Calculated properties

1. a-InGaZnO4 at a low density of 4.75 g/cm³, O atom (neighbours In at 2.01 Å (which has 5 O), In at 2.09 Å (6 O), In at 2.11 Å (6 O)), defect-free quenched configuration #6: LAK ΔSCF on r2SCAN geometries (remark: not checked against measurements; a learned potential made the glass) O 1s core-level binding energy shift relative to the O average in the defect-free film -0.12 eV